[DFT-LDA] CuAgHgSiS₄ [I4̄]: energy relative to the composition-weighted average of Ag₂HgSiS₄ and Cu₂HgSiS₄ in their I4̄2m forms = -0.284 meV per atom